Formula  Space group  Case  Functional  Remark  Result
W<sub>2</sub>CoIrNi<sub>2</sub>Si<sub>6</sub>  Fmm2, no. 42  -  HISS  -  density of states within about 0.4 eV of the Fermi level 0.336 states/eV per atom; energy of mixing from WCoNiSi3 and WIrNiSi3 in the Pmm2 structure 0.805 meV/atom
Mo2Ni4Al3Ga3  I4/mmm  -  GGA-PBEsol  -  density of states within about 0.4 eV of the Fermi level 0.519 states/eV per atom; shear modulus (Hill average) 61.45 GPa; Young's modulus (Hill average) 165.8 GPa; elastic constant C11 257.3 GPa; elastic constant C12 141.7 GPa; elastic constant C13 158.4 GPa
In<sub>2</sub>SnPb  F222, no. 22  -  r2SCAN meta-GGA  -  density of states within about 0.4 eV of the Fermi level 0.485 states/eV per atom; energy of mixing from InSn and InPb in the I41/amd structure 4.324 meV/atom
Ca<sub>3</sub>As<sub>2</sub>P  P-62m, no. 189  -  rVV10  -  density of states within about 0.4 eV of the Fermi level 0.089 states/eV per atom
Ga<sub>5</sub>In<sub>3</sub>N<sub>6</sub>As<sub>2</sub>  P3m1, no. 156  -  HSE06 hybrid DFT  -  density of states within about 0.4 eV of the Fermi level 0.077 states/eV per atom
Sr<sub>2</sub>Mn<sub>2</sub>SnGe  Imma, no. 74  -  HSE06 hybrid DFT  not the ground state  density of states within about 0.4 eV of the Fermi level 0.258 states/eV per atom; spin polarisation near the Fermi level -32.81 %; largest spin moment on one atom 4.567 μB
Ba4Zn3Bi3  Cm  -  GGA-PBEsol  -  density of states within about 0.4 eV of the Fermi level 0.580 states/eV per atom; shear modulus (Hill average) 11.49 GPa; Young's modulus (Hill average) 30.57 GPa; highest zone-centre vibration of the computed cell 195.9 cm⁻¹; Poisson's ratio (Hill average) 0.330; longitudinal speed of sound in a polycrystal 2.592 km/s
Ba<sub>2</sub>CoIr<sub>3</sub>As<sub>4</sub>  C222, no. 21  -  PBEsol+SOC  -  density of states within about 0.4 eV of the Fermi level 0.608 states/eV per atom; largest spin moment on one atom 0.556 μB; largest orbital moment on one atom, in size 0.031 μB
NiPdCu8In2  Immm  -  HSE06 hybrid DFT  -  density of states within about 0.4 eV of the Fermi level 0.284 states/eV per atom
BaPt<sub>4</sub>O<sub>8</sub>  R-3m, no. 166  -  r2SCAN-L  doubtful: a missing or small moment may come from starting with too little spin, or none  density of states within about 0.4 eV of the Fermi level 0.652 states/eV per atom
Cu<sub>4</sub>Ni<sub>2</sub>Sn<sub>3</sub>Sb<sub>3</sub>  R32, no. 155  -  HISS+SOC  -  density of states within about 0.4 eV of the Fermi level 0.306 states/eV per atom; energy of mixing from Ni2SnSb and Cu2SnSb in the P-6m2 structure 8.094 meV/atom
LuScHfC<sub>2</sub>  Imm2, no. 44  -  r2SCAN+SOC  -  density of states within about 0.4 eV of the Fermi level 0.354 states/eV per atom; energy of mixing from Sc2HfC2 and Lu2HfC2 in the Immm structure 9.111 meV/atom
FeCo<sub>3</sub>Ni<sub>2</sub>Zn<sub>2</sub>N<sub>2</sub>  Fmmm, no. 69  -  r2SCAN+rVV10  -  density of states within about 0.4 eV of the Fermi level 0.421 states/eV per atom; spin polarisation near the Fermi level -47.50 %; largest spin moment on one atom 2.432 μB
TiMoGeC3  P3m1  +0.8% biaxial strain in the (0001) plane  OFR2  -  density of states within about 0.4 eV of the Fermi level 0.188 states/eV per atom
ZrTa<sub>2</sub>Pd<sub>3</sub>Zn<sub>6</sub>  Imm2, no. 44  -  r2SCAN+rVV10  -  density of states within about 0.4 eV of the Fermi level 0.292 states/eV per atom
Ag<sub>2</sub>BrCl<sub>3</sub>  Pm, no. 6  -  r2SCAN+D3(BJ)  -  density of states within about 0.4 eV of the Fermi level 0.643 states/eV per atom